Simulation summary

r²SCAN predicts that Ta₃B₂ (P4/mbm, No. 127) (remark: doubtful: it includes the strain energy of another functional's geometry) has an energy of formation of -0.7 eV/atom.

PET-OMat-S+D3(BJ) (machine-learned potential) gives a sheet of InGaSe2 (P3m1) (1 layer) an energy of formation of -0.4 eV/atom.